We ran HSE06 on the complex formed by a H interstitial defect and an O self-interstitial (H_i–O_i) in ferroelectric orthorhombic hafnia (charge 0, spin 1/2, about C1 symmetry, nucleus: Hf with 8 O at 2.09 to 2.58 Å, 2.12 Å from the atom with the most spin) (remark: this charge is never the stable one; the electron may be partly the host's own; the isotropic part lacks core polarization) and found that its ¹⁷⁷Hf principal hyperfine coupling constant (smallest in magnitude) is -11.0 MHz, its principal component of A(¹⁷⁷Hf) with the second-largest magnitude is -12.3 MHz and its ¹⁷⁷Hf A-tensor eigenvalue of largest magnitude is -13.3 MHz.